First-principles data

- Hf2SiO6 (P-1), spin-restricted: PBE density 7.98 g/cm³, cohesive energy 7.16 eV/atom
- AuAt2Cl (Cm): r²SCAN+rVV10 density 7.80 g/cm³, energy above competing phases 58 meV/atom
- AuCd4 (Im-3m): r²SCAN density 8.55 g/cm³, energy above competing phases 106 meV/atom, cohesive energy 1.57 eV/atom, states at Fermi level 0.59 per eV per atom
- CuNi(OH)2F2 (Fdd2): r²SCAN density 4.63 g/cm³, energy above competing phases 8 meV/atom, cohesive energy 4.02 eV/atom
- NaAlSi5 (Cmc2_1): r²SCAN+D3 density 2.27 g/cm³, energy above competing phases 62 meV/atom
- Cs4CuO4 (C2/m): r²SCAN density 5.14 g/cm³, energy above competing phases 64 meV/atom, cohesive energy 3.09 eV/atom
- TlBi3O4Br4 (Amm2): vdW-DF3-opt2 density 8.01 g/cm³, energy above competing phases 23 meV/atom
- Cs2FeAuCl6 (I4/mmm): r²SCAN+U+rVV10 density 4.49 g/cm³, energy above competing phases 66 meV/atom